First-principles data

Calculations on gaseous Zr(C11H23N2)(C5Me5)(Me)2 (C11H23N2 has SMILES CCN=C([N-]C(C)(C)C)C(C)(C)C) (from the crystal with space group P21/c, 4 formula units per primitive cell, an ordered model of a disordered crystal) with rev-vdW-DF2 yield a dipole moment of 2.84 D, a mean Zr-N bond length of 2.286 Å and a mean Zr-C bond length of 2.484 Å.

With r²SCAN+rVV10, we obtain for the reaction CHO2* + H2 → HCOOH + H* at a full inhibitor layer of HCOOH (bound by HCOOH + OH* → CHO2* + H2O; 4.5 per nm²) on amorphous Al2O3 with 7.2×10¹⁴ OH/cm² (1.11 nm² supercell) (remark: this method missed its lab check on layers' densities and losses; one patch of a glass that a learned potential made; the slab has a lower form) an activation barrier (from the adsorbed state) of 1.52 eV, a transition-state energy (relative to the separated reactants) of 1.44 eV, a reaction energy (from the separated reactants to the adsorbed products) of 1.25 eV, a reaction energy (from the separated reactants to the separated products) of 2.28 eV and a desorption energy of the gaseous product of 1.03 eV.

With PBEsol, we obtain for the step along [010] on the (100) surface of TiN [Fm-3m] (unreconstructed, one layer high, from the vicinal (501) surface with terraces 10.5 Å wide, mean over the N atoms with 5 neighbours within 2.53 Å) an outward displacement from the bulk site (normal to the vicinal surface) of 0.03 Å and a mean change in its bond lengths from the bulk of -0.4 %.

With PBEsol, we obtain for wurtzite AlN with 16.7% Mg and 8.33% Ta on the cation sublattice ((0001) layer biaxially strained by +1%, one quasi-random Al36Mg8Ta4N48 structure, one polar domain) (remark: not checked against measurements) an elastic constant C11 of 303 GPa, an elastic constant C12 of 120 GPa, an elastic constant C13 of 110 GPa, an elastic constant C33 of 231 GPa and an elastic constant C44 of 99 GPa.

With ωB97M-V with measured sublimation enthalpies and rev-vdW-DF2's formation energy of the solid, we obtain for the reaction Ta((CH3)3CN)(N(CH3)2)3(g) + 2 SiH3N(CH3)2(g) → TaSi2(s) + CH3C(CH2)CH3(g) + 4 CH3NCH2(g) + 2 HCN(g) + 15/2 H2(g) (remark: this method missed its lab check) a reaction enthalpy at 298 K of 7.92 eV.

With r2SCAN, we obtain for the anti-phase boundary on the (110) plane in AlIr [Pm-3m] (1/2[1-11] shift, after a sideways translation away from the ideal geometry) (remark: rough) an expansion normal to the fault of 0.19 Å.

With scalar-relativistic ωB97M-V, we obtain for a free pair of neutral potassium and niobium atoms (lowest-energy electronic solution found, classical scattering integral over the repulsive part of the pair potential, energy as E_CM) (remark: not checked against measurements) a momentum-transfer cross section (at 100 eV) of 4.17 Å², a momentum-transfer cross section (at 300 eV) of 2.50 Å², a momentum-transfer cross section (at 1000 eV) of 1.28 Å² and a momentum-transfer cross section (at 3000 eV) of 0.614 Å².

With HSE06, we obtain for N on O's site near the interface of amorphous Al2O3 on bixbyite In2O3(001) (7.2 Å into the bixbyite In2O3 from interface 1) (remark: one site in one model; shallow levels aren't counted; includes a wider rearrangement of the stack) a stable charge with the Fermi level at the VBM of bixbyite In2O3 of 3 e and a stable charge with the Fermi level at the CBM of bixbyite In2O3 of -1 e.

Calculations on the (001) Ni2Si surface [Pnma] (outer planes as cut: Si/Ni/Ni/Si at depths of 0.0/0.4/1.2/1.6 Å, axes: 5.0 × 3.7 × 7.0 Å) with rev-vdW-DF2 (remark: not checked against measurements) yield a work function of 5.05 eV. As measured, Ni2Si (Pnma) has a work function of 4.9 eV.

Calculations on a free-standing (111) film of 3 cation layers cut from polar orthorhombic (Pca21) Hf0.5Zr0.5O2 (polar axis c, Hf and Zr in alternate planes, with 4 H2O taken up on each face per 45 Å² cell) with r²SCAN+rVV10 (remark: not checked against measurements) yield a mean bond length of OH bound to 2 cations (at the polarization's positive face) of 2.21 Å, a mean Bader charge of OH bound to 2 cations (at the polarization's positive face) of -0.71 e, a mean bond length of OH bound to 3 cations (at the polarization's positive face) of 2.29 Å, a mean Bader charge of OH bound to 3 cations (at the polarization's positive face) of -0.71 e, a mean bond length of H2O bound to 1 cation (at the polarization's positive face) of 2.39 Å and a mean Bader charge of H2O bound to 1 cation (at the polarization's positive face) of -0.02 e.

With optB88-vdW//rev-vdW-DF2, we obtain for the reaction MoHO2Br* → MoO2Br* + H* on Mo(110) (remark: the same calculation in rev-vdW-DF2 missed its lab check) an activation barrier from the adsorbed reactant of 0.44 eV.

Calculations on the reaction CH3N(CH3)CH2CHN(CH)CH3* → CH3N(CH3)CH2CHN(C)CH3* + H* on Al/Co-terminated CoAl(110) with rev-vdW-DF2 (remark: this method missed its lab check) yield an activation barrier from the adsorbed reactant of 0.43 eV.

With RPBE on rescaled r²SCAN geometries (VASP), we obtain for arsenic on a gold site at a coherent twin boundary (CTB) on (111) in Au [Fm-3m] (remark: not checked against measurements) a segregation energy (on the site nearest the fault plane, negative if bound) of -0.025 eV.

With r²SCAN+rVV10, we obtain for the reaction benzotriazole → C6H4N3* + H* (by N-H scission, opening one of the surface's Si-O bonds) on amorphous SiO2 with 4.1×10¹⁴ OH/cm² (1.45 nm² supercell) (remark: one patch of a glass that a learned potential made; the slab has a lower form) a length of the new H-O bond in the product of 0.98 Å and a length of the new N-Si bond in the product of 1.81 Å.

Calculations on cleavage fracture on (110) planes in Si2Ti [Fddd] (C54 phase, b < a < c, cleaved at the 0.72 Å interlayer spacing, both surfaces Si-terminated) with r²SCAN+rVV10 on r²SCAN geometries (remark: not checked against measurements; r2SCAN probably overstates the clean faces' magnetism) yield a relaxed work of separation (both faces together, in the 1×1 cell) of 4.28 J/m², a rigid work of separation (both faces together, unrelaxed) of 5.41 J/m² and a peak traction (in rigid separation, estimated at r2SCAN's peak opening) of 31.9 GPa.

Calculations on the gas-phase reaction Ir(acac)(cod) → Ir(CH3)(cod) + CH3C(O)CHCO (acac: acetylacetonate, cod: 1,5-cyclooctadiene) with RPBE//PBE0-D3(BJ) (remark: not checked against measurements) yield a reaction enthalpy at 298 K of 228.3 kJ/mol.